## elpasolite InNaK2F6
r2SCAN meta-GGA results
energy above hull: 10 meV/atom
cohesive energy: 4.04 eV/atom
density: 3.52 g/cm³